Simulation summary

Crystal, Symmetry, Theory, Mean distance from the Co site to its 8 nearest neighbours [Å]
NiCo2CuSn4, C2/m, DFT-r2SCAN, 2.575